Simulation summary

According to DFT (r2SCAN), MnRuP2 (space group P21/m) (-3% biaxial strain in the (100) plane) has a DOS near E_F (about ±0.2 eV) of 0.301 states/eV per atom.

At the DFT (PBE) level, an atomically thin sheet of Se6Sn2V (+1.5% equibiaxial in-plane strain) shows a DOS near E_F (about ±0.2 eV) of 0.491 states/eV per atom, a near-E_F spin polarization of 52.19 %, a largest single-site spin moment (m_max) of 1.019 Bohr magnetons, a strain energy per atom of 3.362 meV/atom and an avg. in-plane σ_2D (tension > 0) of 0.952 N/m.

According to PBE+D3(BJ), orthorhombic GeS4Sn (space group #65) has a DOS near E_F (about ±0.2 eV) of 0.156 states/eV per atom.

According to DFT (r2SCAN), tetragonal CoIrNiSi6 (space group #107) (ε_biax = -3% in the (001) plane) has a DOS near E_F (about ±0.2 eV) of 0.257 states/eV per atom.

According to DFT (PBEsol), rhombohedral Al3Ti2 (space group #166) has a DOS near E_F (about ±0.2 eV) of 1.025 states/eV per atom, a direction-averaged Drude plasma frequency of 4.616 eV, a bare in-plane plasma frequency ω_p,ab of 5.173 eV, an unscreened plasma frequency along c of 3.225 eV, a bulk resistivity × MFP, directional mean of 8.746 10⁻¹⁶ Ω m² and a bulk resistivity × MFP, basal plane of 7.278 10⁻¹⁶ Ω m².

According to optB88-vdW, bct Sn (space group #139) (relaxed from I4/mmm) has a DOS near E_F (about ±0.2 eV) of 0.546 states/eV per atom and a Fermi-surface average of v_F of 15.00 10⁵ m/s.

At the DFT (PBEsol) level, hexagonal CrHf (space group #187) shows a DOS near E_F (about ±0.2 eV) of 0.959 states/eV per atom, a Fermi-surface average of v_F of 3.173 10⁵ m/s, a near-E_F spin polarization of 21.70 % and a largest single-site spin moment (m_max) of 2.122 Bohr magnetons.

At the WC level, rhombohedral FeNi (space group #166) shows a DOS near E_F (about ±0.2 eV) of 0.917 states/eV per atom, a Fermi-surface average of v_F of 3.424 10⁵ m/s, a near-E_F spin polarization of -57.17 % and a largest single-site spin moment (m_max) of 2.539 Bohr magnetons. When Fe0.5Ni0.5 (alloy, Fm-3m) is measured, the ordered moment is 2.6 μB (for Fe, neutron diffraction and magnetometry).

According to DFT (PBE), TaSi (space group Cmmm) has a DOS near E_F (about ±0.2 eV) of 0.416 states/eV per atom.

According to DFT (PBE), hexagonal MoSe4Ta (space group #187) has a DOS near E_F (about ±0.2 eV) of 0.427 states/eV per atom.

At the DFT (PBE) level, cubic PbSi (space group #216) shows a DOS near E_F (about ±0.2 eV) of 0.092 states/eV per atom.

According to DFT (PBEsol), orthorhombic C2Si3 (space group #44) has a DOS near E_F (about ±0.2 eV) of 0.311 states/eV per atom.

According to DFT (PBE), cubic NiSi (space group #216) has a DOS near E_F (about ±0.2 eV) of 0.492 states/eV per atom, a Fermi-surface average of v_F of 8.321 10⁵ m/s and an energy relative to the Pnma phase of 734.6 meV/atom.

At the r2SCAN+D4 level, orthorhombic AlBNSb (space group #25) (at a pressure of 4.5 GPa) (remark: doubtful: the cells may differ in a second way, such as a distortion that only some of them made, so their differences needn't come from the stated change) shows a DOS near E_F (about ±0.2 eV) of 0.262 states/eV per atom.

According to DFT (LDA), trigonal N3Ti2Zr (space group #164) (at a pressure of 7.5 GPa) has a DOS near E_F (about ±0.2 eV) of 0.333 states/eV per atom.

According to rev-vdW-DF2, trigonal SeTe3VW (space group #156) (keeping the WMoSeTe3 lattice) (remark: doubtful) has a DOS near E_F (about ±0.2 eV) of 0.328 states/eV per atom and a near-E_F spin polarization of -38.43 %.